DFT (r2SCAN) predicts that Sc substituting for Zn at an IDB*-type inversion domain boundary on (101̄0) in hexagonal zinc monoxide in P6₃mc (defect charge of +1) has a Q_Bader(Sc), site nearest the fault plane of 2.03 e, a distance between scandium and its closest atom, for Sc on the site nearest the fault plane of 1.984 Å, a Bader charge of Sc far from the fault of 2.03 e and a shortest bond length of Sc in the bulk-like region away from the fault of 1.987 Å.
r2SCAN + Boltzmann transport with a constant mean free path predicts that α-MgPd3 in I4/mmm (r2SCAN structure) (remark: this method missed its lab check; the mean Hall coefficient's sign depends on the scattering that is assumed; the bands' parts of the mean Hall coefficient nearly cancel, so unequal scattering could change even its sign) has an ordinary RH (B ∥ a, B → 0, 295 K) of 1.28 ×10⁻¹⁰ m³/C, an initial slope dρ_H/dB of the ordinary Hall resistivity at 295 K for B ∥ c (negative if electron-like) of -0.678 ×10⁻¹⁰ m³/C and an ordinary ⟨RH⟩ (295 K, B → 0, orientation average) of 0.626 ×10⁻¹⁰ m³/C.
r2SCAN+rVV10 predicts that the reaction O-H* + HfCl4 → O-HfCl3* + HCl (first ligand exchange) on GaN(0001), with OH on three in four of the top Ga atoms and H2O on the rest (1.05 nm² slab cell) (remark: not checked against measurements; other bonds change too; the polar slab has an unscreened field) has a pre-reaction adsorption energy, negative when bound of -2.25 eV, a net reaction energy including product desorption, from separated reactants to separated products of -1.44 eV, an energy of the adsorbed products relative to the separated reactants, before desorption of -1.75 eV and a product desorption energy of 0.31 eV.
rev-vdW-DF2 gives interstitial F in the subsurface of Si-terminated CoSi₂(111) (least strongly bound atom of the F adlayer (4.0 nm⁻², 2 per cell), lowest-energy site at a depth of up to 2.58 Å, other adatoms remaining on the surface) (remark: metastable, as a structure with a displaced host atom lies lower) a lowest of the three F normal-mode frequencies in a rigid host of 129 cm-1, an intermediate frequency among the three frozen-host vibrational modes of the fluorine atom of 330 cm-1 and a F vibrational frequency (highest of three modes, frozen lattice) of 485 cm-1.
LAK with a full core hole on r2SCAN geometries predicts that an O atom (neighbours Zn at 1.86 Å (which has 3 O), In at 2.04 Å (5 O), In at 2.10 Å (5 O); 3.3 Å from the defect) at an O vacancy (charge +2; the missing O was bonded to 2 In and 1 Ga; nearest metals In at 2.3 Å, Ga at 2.9 Å, In at 3.0 Å, Ga at 3.7 Å and Ga at 3.8 Å) in amorphous InGaZnO4 (1 eV broadening, energy scale calibrated to ZnO's measured peak) (remark: not checked against measurements; a learned potential made the glass) has a cross section at the 1st of 3 maxima in the O K-edge NEXAFS spectrum of 0.85 Mb, an O K-edge XAS intensity at the top of peak 2 of 3 (as a cross section) of 0.75 Mb and an O K-edge absorption cross section at the 3rd of 3 peaks of 0.73 Mb.
HSE06 on r2SCAN geometries predicts that an H atom (of a hydroxyl; nearest O at 1.015 and 1.57 Å; its O has Zn at 2.05 Å (which has 4 O), In at 2.16 Å (6 O), In at 2.16 Å (6 O)) at interstitial H (charge +1; as a hydroxyl; nearest metals Zn at 2.2 Å, Zn at 2.3 Å, In at 2.7 Å, In at 2.7 Å and In at 2.8 Å) in amorphous In-Ga-Zn-O (In:Ga:Zn = 4:1:1) (remark: such values missed their lab check, which had only other elements; a learned potential made the glass; includes a lasting rearrangement of the glass) has a ²H quadrupole coupling constant C_Q of 0.161 MHz and an EFG asymmetry parameter η of 0.05.
r2SCAN+rVV10 gives O-deficient, Ca-doped monoclinic Hf₀.₅Zr₀.₅O₂ (P21/c), 3.12% of cation sites holding Ca and 1.56% of O sites empty for charge neutrality (epitaxially strained to the (001) plane of the polar phase at -3% biaxial strain, in its own lowest-energy orientation, single Zr₁₆Hf₁₅CaO₆₃ SQS) (remark: not checked against measurements) a shortest lattice parameter of the pseudocubic cell of 4.894 Å, an intermediate pseudocubic lattice constant of 5.095 Å and a longest pseudocubic axis of 5.407 Å.
ωB97M-V//ωB97X-D3(BJ) predicts that the gas-phase reaction HfCp2Cl2 + C6H5OH → Hf(OC6H5)CpCl2 + CpH (second reactant: a molecular model of a phenolic hydroxyl; surface modeled: an oxidised carbon mask, or a resist) has an Eckart tunnelling factor κ at 100 °C for the highest TS of 3.4, an Eckart tunnelling factor κ at 200 °C for the highest TS of 2, an Eckart tunnelling factor κ at 300 °C for the highest TS of 1.6 and an Eckart tunnelling factor κ at 400 °C for the highest TS of 1.4.